First-principles data

- a-InGaZnO4 (cooling rate 270 K/ps), O atom (bonded to 2 Ga and 1 Zn; 3.10 Å from the defect) at interstitial H (charge +1; as a hydroxyl; nearest metals Ga at 2.3 Å, Zn at 2.5 Å, Zn at 2.7 Å, In at 2.8 Å and In at 3.5 Å): LAK on r2SCAN geometries (remark: such values missed their lab check; a learned potential made the glass; includes a lasting rearrangement of the glass) ¹⁷O QCC (C_Q) 4.78 MHz